First-principles data

Calculations on GeO2 (space group I-4m2) (+2% biaxial strain in the (100) plane, other dimensions held) with PET-MAD-S 1.6 (machine-learned potential) yield an energy relative to the unstrained cell of 2.689 meV/atom and a mean in-plane stress, positive in tension of 1.156 GPa.
With PBE, we obtain for rhombohedral AlGaIn₂O₆ (space group R3, no. 146) ((0001) biaxial strain, ε∥ = -3%, ε⊥ = 0) an energy relative to the unstrained cell of 31.85 meV/atom and a mean in-plane stress, positive in tension of -16.06 GPa.